crystal, symmetry, case, theory, result
Al₃TiSc₁₂, P4/mmm, "neutral titanium on the aluminum site (site 2 of 2), 32-atom cell", HSE06, density of states within about 0.4 eV of the Fermi level 0.964 states/eV per atom
FeNi2, Cmcm, "(001) surface, 3.5 Å film", r2SCAN, net magnetic moment 1.58 μB per atom
(100)-oriented MgBaAsH surface, P4/nmm, 11.0 Å film, LDA, calculated smallest direct gap 1.399 eV
Cu2ZnSnS4, I-42m, "Sc substituting for Sn, 1 in 5", PBEsol, substitution energy -2.83 eV
KNa2VO4, I-42m, "(100) surface, 14.3 Å film", PBEsol, surface energy 0.49 J/m²
AlLiSi, F4̄3m, "neutral silicon on the aluminum site, 48-atom cell, from the pure elements", PET-MAD-S 1.6 (machine-learned potential), formation energy 1.04 eV
(112̄0)-oriented Zn₃HgS₃Se surface, R3m, 3.9 Å film, r2SCAN, surface energy 0.31 J/m²
uraninite (UO₂), -, "chlorine substituting for oxygen, 1 in 16", PBEsol, net spin moment of the cell 17 μB; largest spin moment on one atom 1.683 μB